DFT results

formula; space group; system; theory; remark; transverse orbital magnetoresistance Δρ/ρ at Bλ = 100 T nm (averaged over three axes) [%]; transverse orbital magnetoresistance Δρ/ρ at Bλ = 1000 T nm (averaged over three axes) [%]; relative resistivity change from orbital motion in a longitudinal magnetic field, averaged over three axes at Bℓ = 100 T nm [%]; relative resistivity change from orbital motion in a longitudinal magnetic field, averaged over three axes at Bℓ = 1000 T nm [%]
lutetium iridium germanide LuIrGe; #62; at the r2SCAN equilibrium geometry, lattice constants ordered b < a < c; LAK + Boltzmann transport with a constant mean free path; not checked against measurements; 0.87; 33; 0.47; 12
intermetallic PdCu4; #84; crystal structure from r2SCAN; r2SCAN + Boltzmann transport with a constant mean free path; not checked against measurements; 7.3; 110; 4.1; 49